DFT results

Formula & Symmetry & System & Method & Remark & Result \\
\hline
Cs2NiP2S6 & P21/c & neutral S-on-P antisite, 44-atom cell & HSE & - & mean outward shift of the defect site's first shell of neighbours 0.023 Å; largest shift of a host atom 0.626 Å \\
tetragonal TiCoNi$_2$Al$_4$ intermetallic & P4/mmm & point defect H$_\text{i}$ (q = 0), calculated in a cell of 32 atoms & HSE & - & density of states within about 0.4 eV of the Fermi level 0.320 states/eV per atom \\
In5GaPSb5 & Cm & - & r²SCAN & - & lattice constant a 14.94 Å; lattice constant b 4.502 Å; lattice constant c 12.80 Å \\
Mn2Cl2BrI & Cm & neutral I vacancy, 24-atom cell & rVV10 & doubtful & net spin moment of the cell 0.264 μB; largest spin moment on one atom 4.452 μB \\
hexagonal Zn$_4$Al$_3$ intermetallic & P6$_3$/m & (0001) surface, t$_{film}$ = 11.5 Å & DFT-LDA & - & work function 4.22 eV \\
Nb2TaVGe4Sb4 & I4mm & - & PET-OMat-S (machine-learned potential) & - & bulk modulus 118 GPa \\
hexagonal Pt$_3$In$_2$ intermetallic & P6$_3$/mmc & point defect Hf$_\text{In}$ (site 2 of 3), sublattice concentration 1/16 & SG4 & doubtful: it includes the strain energy of another functional's geometry & substitution energy -0.95 eV \\
PbO2 & - & (010) film, about 15 Å thick, with S for the outermost O & GGA-PBEsol & - & work function 6.05 eV \\
Pd3Ag2Sn & P2/m & - & GGA-PBEsol & - & calculated band gap 0.00 eV \\
Ga2SeS & Pm & sheet, 1 layer & PBEsol+D3(BJ) & - & electron affinity 3.77 eV \\
rhombohedral WCo intermetallic & R$\bar{3}$m & (11$\bar{2}$0) surface, t$_{film}$ = 8.0 Å & optB88-vdW & - & work function 3.89 eV \\
orthorhombic BeSiAs$_2$ & Pmn2$_1$ & - & HSE & - & volume 18.9 Å³/atom \\